Compound & System & Theory & Remark & Result \\
\hline
reaction Ti(CH3CH(CH3)OH)(CH3CH(CH3)O)N* → Ti(CH3CH(CH3)O)N* + CH3CH(CH3)OH* on N/Ti-terminated TiN(100) & - & optB88-vdW//rev-vdW-DF2 & this method puts whole depositions too far uphill & Δ_rE for separately adsorbed species 0.79 eV \\
clean Mo(110) & reaction Hf(NMe2)4 → C8H23HfN4* + H* (by C-H scission; Hf(NMe2)4 = tetrakis(dimethylamido)hafnium) at a full inhibitor layer of acetylacetone (enol) (bound by Hacac → C5H7O2* + ½ H2; 3.3 per nm²), supercell area of 1.54 nm² & optB88-vdW//r2SCAN+rVV10 & not checked against measurements; a product has no bond to the surface, and might desorb & reaction energy from the separated reactants to the adsorbed products 0.27 eV \\
CH3CCH3* → CH3CCH2* + H* on Co/Si-terminated CoSi(100) & - & RPBE//rev-vdW-DF2 & not checked against measurements & Δ_rE for separately adsorbed species -0.11 eV \\
reaction RhO(cod)* → Rh(cod)* + O* on Rh(111) & cod: 1,5-cyclooctadiene & optB88-vdW//rev-vdW-DF2 & this method puts whole depositions too far uphill & Δ_rE for separately adsorbed species -0.12 eV \\